First-principles data

Boltzmann equation in r2SCAN+U run on BaCuPO4F in P212121 (remark: without scattering by spins) finished: r2SCAN+U anisotropy ratio (max/min) of the lattice thermal conductivity at 300 K = 1.32, r2SCAN+U phonon thermal conductivity at 300 K in the direction of poorest heat conduction = 1.51 W/(m·K), orientation-averaged phonon thermal conductivity at T = 300 K from r²SCAN+U Boltzmann transport calculations = 1.80 W/(m·K)